Simulation summary

According to HISS, Si-site C near the boundary between SiO2 and polar-face 4H-SiC (1.4 Å deep in 4H-SiC, interface 2, C-face (000-1) 4H-SiC/SiO2) (remark: one site in one model; includes a wider rearrangement of the stack; the same calculation in HSE06 missed its lab check) has a transition level above valence band of 4H-SiC (+2/0) of 0.81 eV.